Calculated properties

r2SCAN+rVV10 gives the reaction Si-H* + Si(nPr)Cl3 → Si-Si(nPr)Cl2* + HCl (ligand exchange on a hydrogen-ended surface) on H-covered Si(100)-(2×1) at 1 ML (one H per dimer atom) (1.18 nm² cell) a Si-Si bond length of the newly formed bond in the product of 2.34 Å.